Simulation summary

Sr2C6(CO3)F2 [Amm2] by r²SCAN+rVV10 -> formation energy from the elements -1.7 eV per atom
Rb9Cr2P4H5 [C2/m] by r²SCAN+rVV10 -> formation energy from the elements -0.3 eV per atom